Simulation summary

CaCuPt2O6 (calcium copper platinum oxide) in C2/m by Boltzmann equation in r2SCAN+U → relative contribution of phonon coherences to the lattice thermal conductivity at room temperature (BTE, r2SCAN+U) 1.00 %, r2SCAN+U BTE mode-averaged phonon linewidth normalized by frequency at room temperature 0.70 %
CaCu3O4 in Pm-3n by Boltzmann equation in r2SCAN+U → relative contribution of phonon coherences to the lattice thermal conductivity at room temperature (BTE, r2SCAN+U) 4.00 %, r2SCAN+U BTE mode-averaged phonon linewidth normalized by frequency at room temperature 1.10 %
CuMg(SO4)2 in P21/c by Boltzmann equation in r2SCAN+U → relative contribution of phonon coherences to the lattice thermal conductivity at room temperature (BTE, r2SCAN+U) 10.14 %, r2SCAN+U BTE mode-averaged phonon linewidth normalized by frequency at room temperature 2.00 %
NbV3O8 (niobium vanadium oxide) in Cm by Boltzmann equation in r2SCAN+U → relative contribution of phonon coherences to the lattice thermal conductivity at room temperature (BTE, r2SCAN+U) 6.27 %, mean fractional phonon linewidth ⟨Γ/ω⟩ at room temperature from r²SCAN+U 2.1 %
Ac2Cu2O5 (actinium copper oxide) in Pbam by Boltzmann equation in r2SCAN+U → relative contribution of phonon coherences to the lattice thermal conductivity at room temperature (BTE, r2SCAN+U) 27.34 %, mean fractional phonon linewidth ⟨Γ/ω⟩ at room temperature from r²SCAN+U 5.1 %
beta-Cl3Ti in P63/mcm by Boltzmann equation in r2SCAN+U+rVV10 → relative contribution of phonon coherences to the lattice thermal conductivity at room temperature (BTE, r2SCAN+U) 2.00 %, r2SCAN+U BTE mode-averaged phonon linewidth normalized by frequency at room temperature 3.40 %
VF4 in Pmna by Boltzmann equation in r2SCAN+U+rVV10 → relative contribution of phonon coherences to the lattice thermal conductivity at room temperature (BTE, r2SCAN+U) 10.15 %, avg. phonon Γ/ω (r2SCAN+U+vdW, 300 K) 4.1 %
GaMoO4 (gallium molybdenum oxide) in I41md by Boltzmann equation in r2SCAN+U → relative contribution of phonon coherences to the lattice thermal conductivity at room temperature (BTE, r2SCAN+U) 4.19 %, mean fractional phonon linewidth ⟨Γ/ω⟩ at room temperature from r²SCAN+U 1.7 %